DFT results

| Crystal | Space group | Theory | C_abs/V of a small sphere in water (400–700 nm) [μm²/μm³] | C_abs/V of a small sphere in water (700–1350 nm) [μm²/μm³] |
|---|---|---|---|---|
| ZrNbMo2 | P4/mmm | DFT (r2SCAN) | 13 | 3.5 |
| YAu4Ga | P2/m | DFT (r2SCAN) | 20 | 3.0 |
| NiAs-type PtSn | P6_3/mmc | DFT (r2SCAN) | 17 | 7.5 |
| Nb6IrAu | Pm-3 | DFT (r2SCAN) | 9.7 | 2.8 |